gas-phase dissociative ionization e⁻ + SbCl2(OtBu) → SbCl2⁺ + OtBu + 2 e⁻; r2SCAN-D4//ωB97X-D3(BJ) (remark: not checked against measurements); E_th (thermochemical, 0 K) 11.28 eV
reaction SiCl* → Cl* + Si* on Si-terminated NiSi2(111) precovered with 15.6 Si per nm², supercell area of 1.15 nm²; RPBE//rev-vdW-DF2 (remark: not checked against measurements; the surface itself rearranges); surface reaction energy ΔE, each adsorbate in its own cell 0.23 eV
HF adsorbed on the Al/Cu-terminated (001) surface of η2-CuAl, indexed with b < c < a; detailed balance with unit sticking on RPBE//rev-vdW-DF2 (remark: the same calculation in rev-vdW-DF2 missed its lab check on binding energies); log10(k_des/s⁻¹) at 200 °C 13.4; log10(k_des/s⁻¹) at 300 °C 13.6; log10(k_des/s⁻¹) at 400 °C 13.8
wet-chemical oxidation of the Si-Si bond in the silicon model cluster SiH3-SiH3 by aqueous H2O2, oxidation in a single concerted step, etchant 1 M, no additional explicit water; DLPNO-CCSD(T)/CBS//B3LYP-D4 plus ωB97M-V/SMD solvation (remark: this method missed its lab check; another saddle is lower in this method); activation free energy at 25 °C (largest rise from the reactants or any earlier minimum) 170.3 kJ/mol; log10 of the per-bond transition state theory rate in s⁻¹ at 25 °C in 1 M etchant -17.0
pristine Ta(110), surface Ta atom (bonded to H and 10 Ta; level with the adsorbate-free surface's top heavy atom) beside the adsorbed product of the step Hf(NMe2)4 → Hf(NMe2)3* + NMe2*, adsorbate coverage of 0.81 per nm²; r2SCAN+rVV10 (remark: the product may have lower forms); Ta-H bond distance 2.29 angstrom; shortest Ta–Ta bond 2.77 angstrom; maximum Ta–Ta bond length 3.42 angstrom
vacant arsenic site near the boundary between the HfO2 overlayer and gallium-terminated GaAs(001), 4.7 Å into the GaAs from interface 1, the upper cation-terminated (001) face of GaAs against HfO2, at a site bonded to 4 Ga, Fermi level at the VBM of GaAs, against grey As; DFT-HSE06 (remark: one site in one model; not converged with the cell's size; not checked against measurements); ΔH_f (q = -1) 4.33 eV
initially clean rutile SnO2(110) with 1.6 O atoms per nm² each replaced by 2 Br atoms, reaction O(surface) + Br2(g) → 2 Br(surface) + 1/2 O2(g), 1.29 nm² supercell; HSE06//r2SCAN+rVV10 (remark: not checked against measurements; sensitive to the slab's thickness); average reaction energy from zero to this coverage -0.67 eV
bare GaN(10-10), F atom (in F5W; bonded to W; F-W 1.83 Å; one of 3 alike) of the adsorbed product of the step WF6 → WF5* + F*, coverage 1.01 per nm²; HSE06 ΔSCF on r2SCAN+rVV10 geometries (remark: not checked against measurements; the product may have lower forms; less sure, as electrons probably drifted into a level that the hole pulls down); F 1s binding energy minus that of F bonded to W in gaseous WF6 -2.95 eV
am-SiO2 with a surface F concentration of 4.1 at./nm², C atom (in CF2; bonded to 2 F, and to O and Si of the surface) of reacted CF2 (inserted into a surface Si-O bond), adsorbate coverage of 0.69 per nm²; PBEsol ΔSCF on r2SCAN+rVV10 geometries (remark: not checked against measurements; one small patch, and a learned potential made the glass; the surface is metastable, as it has a lower form; other products may be lower); ΔBE(C 1s) vs. gas-phase CF2 (reference C bonded to 2 F) -1.61 eV
GaAs (F-43m) with Mn on 3.12% of the Ga sites (6.9×10²⁰ cm⁻³), periodic array of neutral dopants, at the undoped r2SCAN lattice, site symmetry -43m, no spin-orbit coupling; DFT-r2SCAN (remark: not checked against measurements); Mn character at the bottom of the conduction band 0.2 %; spin splitting at the bottom of the conduction band (E_minority − E_majority) 0.006 eV
Si0.5Ge0.5(100) surface with OH on the Si atom and H on the Ge atom of every dimer, on alternating sides of the dimer row, etch step (*Ge)2(*GeH)Si(OH) + H2O(g) → (*Ge)2Si(OH)2 + *GeH2 (H2O breaking the Si-Ge dimer bond), at the silicon atom that originally has one 1.66 Å Si-O bond and 2.39, 2.39 and 2.46 Å Si-Ge bonds, losing the 2.46 Å bond, 1.22 nm² per cell; r2SCAN+rVV10 (remark: one random arrangement of the alloy); length of the newly formed Si–O bond in the product 1.64 angstrom; length of the newly formed Ge–H bond in the product 1.52 angstrom
AlGa3P4 (P-43m), point defect O_i, atomically ordered alloy; DFT-HSE06 (remark: a charge may not be stable; a lower state may be missing; this method missed its lab check); max. stable charge state q 0.00 e; lower end of the stable charge-state range -2 e
lone tin adatom on suspended monolayer 1H-WS2 with one W vacancy and its entire first S coordination shell of six atoms also vacant, at its adsorption site; r2SCAN+rVV10; Bader charge of Sn -0.16 e; Hirshfeld magnetic moment of Sn 0.02 μB; total magnetic moment 2 μB; minimum Sn–W distance 3.00 angstrom
pristine (001) surface of β-Mo2N, ordered monolayer of the phosphonic acid C6H7O3P (R-PO(OH)2 → RPO3H* + ½ H2, R = phenyl), areal density 3.69 nm⁻², 2-molecule supercell; rev-vdW-DF2 (remark: not checked against measurements; r2SCAN+rVV10's magnetism here may be an artefact; the uncoated surface has a lower, rebuilt form; protons moved, so the layer isn't quite the equation's product); reaction energy per molecule relative to the uncoated surface and gas-phase molecules (negative = favorable) -3.58 eV; area-normalized reaction energy with respect to the uncoated substrate and the vapor (negative values favorable) -13.2 eV/nm²
amorphous indium-zinc oxide (1:2 In:Zn), H atom (neighbours Zn at 1.64 Å (which has 4 O), In at 1.83 Å (4 O); nearest O at 2.55 and 2.57 Å) at interstitial H (charge -1; as H on metal; nearest metals Zn at 1.6 Å, In at 1.8 Å, Zn at 2.3 Å, Zn at 3.3 Å and In at 3.4 Å); LAK on r2SCAN geometries (remark: such values missed their lab check, which had only other elements; a learned potential made the glass; usually not the lowest form at this charge); ²H NMR quadrupolar coupling parameter C_Q 0.061 MHz; EFG tensor asymmetry 0.48
non-crystalline In–Ga–Zn oxide with [In]:[Ga]:[Zn] = 4:1:1, In atom (bonded to 5 O at 2.05 to 2.50 Å), defect-free, melt-quenched sample 6; LAK on r2SCAN geometries (remark: such values missed their lab check, which had only other elements; a learned potential made the glass); QCC C_Q for In-115 -304 MHz
non-crystalline In–Ga–Zn oxide with [In]:[Ga]:[Zn] = 2:1:3, Zn atom (bonded to 4 O; 3.03 Å from the defect) at interstitial H (charge +1; as a hydroxyl; nearest metals In at 2.5 Å, In at 2.6 Å, Ga at 2.6 Å, Zn at 2.7 Å and In at 2.7 Å); LAK on r2SCAN geometries (remark: such values missed their lab check; a learned potential made the glass); nuclear quadrupole coupling constant C_Q of ⁶⁷Zn 20.2 MHz
amorphous In-Ga-Zn oxide (In:Ga:Zn = 2:3:1), O atom (neighbours Ga at 1.98 Å (which has 5 O), Zn at 2.04 Å (4 O), In at 2.11 Å (5 O), Ga at 2.21 Å (5 O)), defect-free, quenched sample 7, rearranged to a lower form, 1 eV broadening, energy scale calibrated to ZnO's measured peak; r2SCAN with a full core hole (remark: such values missed their lab check; a learned potential made the glass); photon energy at which the O K-edge absorption cross section first reaches 0.25 Mb 531.80 eV; centroid energy of the O K-edge absorption spectrum between 528 and 548 eV 538.66 eV; O K-edge XANES peak energy (peak 1 of 3) 534.0 eV; energy of the 2nd of 3 peaks in the O K-edge XANES 537.8 eV; position of the 3rd of 3 oxygen K-edge X-ray absorption peaks 539.5 eV
Hf0.5Zr0.5O2 in the antipolar Pbca structure, dual-substituted on the cation sublattice with 3.12% Sr and 3.12% W, zero stress, one Hf15Zr15SrWO64 special quasirandom structure (SQS); DFT (LDA) (remark: not checked against measurements); shortest pseudocubic lattice parameter 4.980 angstrom; middle pseudocubic lattice parameter 5.029 angstrom; longest pseudocubic lattice parameter 5.199 angstrom
amorphous In-Ga-Zn oxide (In:Ga:Zn = 3:2:1), Ga atom (bonded to 4 O; 2.92 Å from the defect) at interstitial H (charge -1; as H on metal; nearest metals Ga at 1.6 Å, Ga at 2.9 Å, In at 3.0 Å, Zn at 3.5 Å and Ga at 3.5 Å); DFT-r2SCAN (remark: not checked against measurements; a learned potential made the glass; usually not the lowest form at this charge; without the cell's charged background, about 0.2 eV higher per unit of positive charge; with the core hole its sign may differ); initial-state contribution to the Ga 1s binding energy shift from the average over Ga atoms in the defect-free film -0.25 eV; Ga 1s binding energy shift without final-state effects, relative to the same atom in the absence of the defect 0.02 eV
α-Al2O3 (R-3c), Vac_Al-Ge_Al, energetically preferred configuration in each charge state; DFT-HSE06 (remark: not checked against measurements); shift of the defect formation energy on -1.5% hydrostatic volume change, q = -2, Fermi level pinned at the valence band maximum 114 meV; shift of the defect formation energy on +1.5% hydrostatic volume change, q = -2, Fermi level pinned at the valence band maximum -125 meV; ΔE_form (-2% biaxial strain, (001) plane, q = -2, E_F at VBM) -56 meV; ΔE_form (+2% biaxial strain, (001) plane, q = -2, E_F at VBM) -468 meV; ΔE_form (-1% strain, uniaxial stress ∥ [100], q = -2, E_F at VBM, most stable orientation) -6 meV; ΔE_form (+1% strain, uniaxial stress ∥ [100], q = -2, E_F at VBM, most stable orientation) -80 meV
β-Ga2O3 (C2/m), Ag on Ga's site, charge 0, spin 1, on the Ga site with 6 O at a mean 2.00 Å, about Cs symmetry, nucleus: O with 3 Ga at 1.87 to 2.08 Å and 1 Ag at 2.12 Å, 2.12 Å from the atom with the most spin; DFT-HSE06; principal component of A(¹⁷O) with the smallest absolute value -14.9 MHz; oxygen-17 hyperfine interaction tensor eigenvalue with the middle absolute value -14.9 MHz; largest-magnitude principal value of the ¹⁷O hyperfine tensor -63.8 MHz; core-polarization contribution to the ¹⁷O isotropic hyperfine coupling constant 13.6 MHz
amorphous In-Ga oxide (In:Ga = 1:2), O atom (bonded to 1 In and 2 Ga; 2.72 Å from the defect) at interstitial H (charge -1; as a hydroxyl; nearest metals Ga at 2.4 Å, Ga at 2.5 Å, Ga at 2.5 Å, In at 2.9 Å and Ga at 3.2 Å); HSE06 on r2SCAN geometries (remark: such values missed their lab check; a learned potential made the glass; metals trap two of the electrons, and in HSE06 such forms are almost never as stable as charge +1); ¹⁷O quadrupole coupling C_Q (eQV_zz/h) -6.35 MHz
iridium (100) surface, bare before adsorption, with 10.2 × 10¹⁴ Cl atoms/cm² adsorbed, reaction HCl(g) → Cl(surface) + 1/2 H2(g), 1.18 nm² supercell; rev-vdW-DF2//r2SCAN+rVV10 (remark: r2SCAN+rVV10 missed its lab check); average reaction energy from zero to this coverage -0.84 eV
reaction SiCl4* → SiCl3* + Cl* on Si-terminated tetragonal MoSi2(112) precovered with 1.8 C6H6 per nm², supercell area of 1.65 nm²; harmonic transition-state theory on rev-vdW-DF2 (remark: this method missed its lab check on clean surfaces' barriers; may be too fast, as any rise to the separated fragments isn't counted); log10(k_f/s⁻¹) at 200 °C 5.2; log10(k_f/s⁻¹) at 300 °C 6.4; log10(k_f/s⁻¹) at 400 °C 7.3; common logarithm of the reaction probability per surface collision from the gas phase at 300 °C, layer blocking not included -4.8
amorphous indium-gallium oxide (3:1 In:Ga), In atom (neighbours O at 2.06, 2.16, 2.23 and 2.27 Å; H at 1.87 Å; nearest metal In at 3.13 Å; 1.87 Å from the defect) at an O vacancy with one H 2.3 Å away (charge -1; as H on metal; the missing O was bonded to 3 In; the metals nearest to the vacant site are In at 1.3 Å, In at 2.0 Å, In at 2.5 Å, In at 3.7 Å and In at 3.8 Å); DFT-r2SCAN (remark: not checked against measurements; a learned potential made the glass; the structure isn't a minimum in HSE06; it may ionize in a larger cell; metals trap two of the electrons, and in HSE06 such forms are almost never as stable as charge +1; without the cell's charged background, about 0.2 eV higher per unit of positive charge; with the core hole its sign may differ); initial-state contribution to the In 1s binding energy shift from the average over In atoms in the defect-free film 0.36 eV; In 1s binding energy shift without final-state effects, relative to the same atom in the absence of the defect 0.85 eV
amorphous gallium-zinc oxide (1:2 Ga:Zn), O atom (bonded to 2 Ga and 2 Zn; 3.52 Å from the defect) at interstitial H (charge -1; as a hydroxyl; nearest metals Zn at 2.5 Å, Ga at 2.5 Å, Zn at 2.6 Å, Zn at 2.7 Å and Zn at 3.0 Å); DFT-r2SCAN (remark: such values missed their lab check; a learned potential made the glass; metals trap two of the electrons, and in HSE06 such forms are almost never as stable as charge +1; includes a lasting rearrangement of the glass); ¹⁷O quadrupole coupling C_Q (eQV_zz/h) -2.94 MHz; EFG tensor asymmetry 0.45
non-crystalline In–Ga–Zn oxide with [In]:[Ga]:[Zn] = 2:1:1, O atom (bonded to 2 In and 1 Zn; 3.66 Å from the defect) at interstitial H (charge -1; as a hydroxyl; nearest metals Zn at 2.6 Å, Ga at 2.7 Å, In at 2.7 Å, In at 2.7 Å and Zn at 3.1 Å); DFT-r2SCAN (remark: such values missed their lab check; a learned potential made the glass; it may ionize in a larger cell; metals trap two of the electrons, and in HSE06 such forms are almost never as stable as charge +1); ¹⁷O quadrupole coupling C_Q (eQV_zz/h) 5.98 MHz; EFG tensor asymmetry 0.27
otherwise clean (110)-oriented AlSb surface, reaction PH3(g) + CH3* → PH2* + CH4(g) (exchange with a surface group; the molecule's H atom bonds to the surface group's C atom, and the rest of the molecule stays on the surface) at a surface Al atom, with an H-terminated Sb neighbour, 1.61 nm² supercell; ωB97M-V//r2SCAN+rVV10 (remark: not checked against measurements; the barrier may be largely the molecule's release from another site); activation energy from the adsorbed state 1.51 eV; energy of the transition state above the separated reactants 0.45 eV; reverse barrier from the adsorbed products 1.03 eV
elementary step MoF5* → MoF4* + F* on C2H5-covered Mo(110) with 3.6 preadsorbed C2H5 per nm², supercell area of 1.12 nm²; optB88-vdW//rev-vdW-DF2 (remark: the same calculation in rev-vdW-DF2 missed its lab check on clean surfaces' barriers); apparent activation barrier, referenced to the gas-phase reactant -4.09 eV
amorphous In-Ga-Zn oxide (In:Ga:Zn = 5:1:3), O atom (bonded to 2 In and 2 Zn at 1.97 to 2.23 Å), defect-free, quenched sample 6; LAK on r2SCAN geometries (remark: such values missed their lab check; a learned potential made the glass; the sign means little, as η is near 1); ¹⁷O quadrupole coupling C_Q (eQV_zz/h) 1.83 MHz
initially clean NbN(100) with 10.3 nm⁻² of N replaced, each by 3 F, 0.78 nm² supercell; r2SCAN+rVV10 (remark: a rebuilt layer, which a real surface needn't reach; the slab may be too thin); ⟨q_Bader⟩, added F, CN_Nb = 2 -0.69 e; mean F-Nb bond distance for added F coordinated to 2 Nb 2.077 angstrom